DFT results

Q: What does SevenNet-0+D3(BJ) (machine-learned potential) give for orthorhombic Ca2Si (-2% strain applied along the [010] axis)?
A: The frequency of the lowest Γ-point optical mode (negative values denote imaginary frequencies) is 81.63 cm⁻¹.

Q: What does r2SCAN+rVV10 give for InOF (space group Fddd) (+6.75% shear strain between [100] and [010])?
A: The frequency of the lowest Γ-point optical mode (negative values denote imaginary frequencies) is -45.07 cm⁻¹.

Q: What does PET-MAD-S 1.6 (machine-learned potential) give for cubic perovskite HfO3Sr (8 GPa)?
A: The frequency of the lowest Γ-point optical mode (negative values denote imaginary frequencies) is 46.92 cm⁻¹.

Task: estimate the DFT (PBE) result for NbP (space group I4_1md, No. 109) (+0.8% biaxial strain parallel to (001)).
Answer: frequency of the lowest Γ-point optical mode (negative values denote imaginary frequencies) 177.7 cm⁻¹

Task: estimate the DFT (PBEsol) result for Sb2Th (space group P4/nmm, No. 129) (+1.5% equibiaxial strain in (110), other strain components zero).
Answer: frequency of the lowest Γ-point optical mode (negative values denote imaginary frequencies) 46.46 cm⁻¹

Task: estimate the DFT (PBE) result for cubic BaO3Zr (3 GPa).
Answer: frequency of the lowest Γ-point optical mode (negative values denote imaginary frequencies) 102.4 cm⁻¹

Q: What does PET-OMat-S+D3(BJ) (machine-learned potential) give for CuPt-ordered InGaP2 (space group R3m) (-2.4% biaxial strain in the (10-10) plane)?
A: The frequency of the lowest Γ-point optical mode (negative values denote imaginary frequencies) is 43.67 cm⁻¹.

Q: What does PET-OMat-S (machine-learned potential) give for NiPd (space group P-6m2, No. 187)?
A: The frequency of the lowest Γ-point optical mode (negative values denote imaginary frequencies) is 112.7 cm⁻¹.

Q: What does DFT (LDA) give for GeTe2Zn (space group R-3m, No. 166)?
A: The frequency of the lowest Γ-point optical mode (negative values denote imaginary frequencies) is 44.49 cm⁻¹.

Task: estimate the PET-OMAD-S (machine-learned potential) result for BeCd2HgSe4 (space group Pm, No. 6).
Answer: frequency of the lowest Γ-point optical mode (negative values denote imaginary frequencies) 25.46 cm⁻¹

Task: estimate the PET-OMat-S (machine-learned potential) result for WCr3Al2C2 (space group P3m1).
Answer: frequency of the lowest Γ-point optical mode (negative values denote imaginary frequencies) 76.05 cm⁻¹

Task: estimate the EAM (force field) result for CoFePd (space group Imm2, No. 44).
Answer: frequency of the lowest Γ-point optical mode (negative values denote imaginary frequencies) 135.5 cm⁻¹